* Nb4VCrC2N4 (Cm, #8), under biaxial strain of -3% in the (100) plane: r²SCAN maximum first-shell Cr–neighbour separation r_max 2.151 Å, strain component in the direction normal to (100) 1.992 %